First-principles data

With PBEsol, we obtain for an ordered alloy with Ga on 1 of 16 Mo sites in Mo in Im-3m (neutral Mo15Ga cell of symmetry Pm-3m) a mean lattice parameter ⟨a⟩ (host-cell basis) of 3.126 Å.